{"formula": "Mg4Bi2AsPO12", "sg": "Amm2", "xc": "hybrid DFT (HSE06)", "remark": "doubtful: it includes the strain energy of another functional's geometry", "energy of mixing from Mg2BiPO6 and Mg2BiAsO6 in the Cmcm structure [meV/atom]": 3.420}